O vacancy near the interface of HfO2 on SiO2 on Si(001), 0.3 Å into the Si from interface 1, the upper (001) face of Si against SiO2, total charge 0, reaction: among the atoms of Si-Si + HCl, a step that breaks Si-Si, Hf-Cl and O-H and forms Si-H, Si-Cl and Si-H by r²SCAN (remark: one path at one site in one model; a more direct path may be much lower; an end point may not be fully relaxed; more than one step, with one saddle converged; the path dips below its end; only H's modes are counted; not checked against measurements) → zero-point energy correction to the forward activation energy, with hydrogen -0.145 eV, ZPE correction to the forward barrier (D) -0.102 eV, zero-point shift of the backward barrier, protium -0.074 eV, ΔZPE of the reverse barrier with deuterium -0.052 eV, zero-point vibrational energy (ZPVE) correction to the energy of reaction, with H -0.071 eV, change in reaction energy due to zero-point energy, deuterated -0.050 eV
free-standing HfO2 slab (parent phase: monoclinic P21/c, orientation: (-101), cation layers: 5), before adsorption by r2SCAN+rVV10 (remark: the same calculation in HSE06 missed its lab check; the k-mesh can miss a band edge) → bulk-referenced ionization potential (average of the two surfaces) 7.13 eV
reaction cyclo[C(CH2CH3)(SiH)CHCHCHCH]* → cyclo[C(CH2CH3)(Si)CHCHCHCH]* + H* on Si-terminated NiSi2(111) by rev-vdW-DF2 → TS Si···H distance (bond cleavage) 1.83 Å, absolute value of the transition-state imaginary frequency, frozen slab 626 1/cm, q_ads(TS), net Bader charge -0.31 e, ΔZPE‡ (forward) -0.11 eV
the aqueous cleavage of the Si-N bond of Si(OH)2-NH in the ring Si(OH)2NH(SiH2NH)3 (a cluster model of silicon nitride) by water, 3 further explicit waters, in pure water, associative path by ωB97M-V/SMD//B3LYP-D4 (remark: this method missed its lab check) → Gibbs free energy change from the separated reactants to the product complex at 25 °C -9.5 kJ mol⁻¹
gaseous TiBr4, name: titanium tetrabromide by ωB97M-V//ωB97X-D3(BJ) → vertical IP 10.66 eV
gas-phase reaction GeMe3(NMe2) → GeHMe3 + MeN=CH2 by PBE0-D3(BJ) → absolute value of the TS imaginary frequency 774 1/cm, C···H separation in the TS structure for the bond undergoing scission 2.070 Å, Ge···N separation in the TS structure for the bond undergoing scission 1.997 Å, internuclear distance of the partially formed Ge-H bond in the activated complex 2.006 Å
gaseous PtF6⁺, cation of: platinum hexafluoride by ωB97M-V//ωB97X-D3(BJ) → spin degeneracy of the electronic ground state 4
reaction W(N(CH3)2)* → W* + N(CH3)2* on Si-terminated tetragonal WSi2(112) by r2SCAN+rVV10//rev-vdW-DF2 (remark: the same calculation in rev-vdW-DF2 missed its lab check; the saddle has no imaginary mode on a rigid slab; the barrier may be too low, as DFT didn't follow the whole path) → forward activation barrier from the adsorbed reactant 1.39 eV